First-principles data

the gas-phase ion-pair formation e⁻ + CrO2F → CrOF⁺ + O⁻ + e⁻ was studied in PBE0-D3(BJ)//ωB97X-D3(BJ) (remark: not checked against measurements), where its 0 K thermochemical threshold energy equals 12.31 eV.
Within B2GP-PLYP-D3(BJ)//ωB97X-D3(BJ), C₂F₅⁻ formation by electron attachment to gas-phase C₂F₆ with loss of a neutral fluorine atom (parent molecule: hexafluoroethane) (remark: not checked against measurements) is found to have a 0 K thermochemical threshold energy of 3.44 eV.
dissociative electron attachment to gas-phase InS yielding S⁻ and In was studied in PBE0-D3(BJ)//ωB97X-D3(BJ) (remark: not checked against measurements), where its 0 K thermochemical threshold energy equals 1.02 eV.
the gas-phase dissociative electron attachment e⁻ + SiF3(Me-amd) → SiF2(Me-amd) + F⁻ (Me-amd: N,N'-dimethylacetamidinato) was studied in B2GP-PLYP-D3(BJ)//ωB97X-D3(BJ) (remark: not checked against measurements), where its 0 K thermochemical threshold energy equals 3.52 eV.
the gas-phase DEA channel BH₂(NCO) + e⁻ → BH₂⁻ + NCO was studied in r2SCAN-D4//ωB97X-D3(BJ) (remark: not checked against measurements; a ground state's spin is unsure), where its 0 K thermochemical threshold energy equals 5.24 eV.
Within r2SCAN-D4//ωB97X-D3(BJ), the gas-phase dissociative ionization e⁻ + tmeda → (CH3)2NCH2CH2 + NMe2⁺ + 2 e⁻ (parent molecule: tetramethylethylenediamine) (remark: a ground state's spin is unsure; the ion is taken intact, though it has a lower isomer) is found to have a 0 K thermochemical threshold energy of 11.46 eV.
Within ωB97M-V//ωB97X-D3(BJ), the gas-phase reaction e + BH₂ → BH + H⁺ + 2e (remark: not checked against measurements) is found to have a 0 K thermochemical threshold energy of 16.91 eV.
Within CCSD(T)//ωB97X-D3(BJ), the gas-phase reaction e + SiH₃(SH) → SiH₂(SH) + H⁺ + 2e (remark: not checked against measurements) is found to have a 0 K thermochemical threshold energy of 17.42 eV.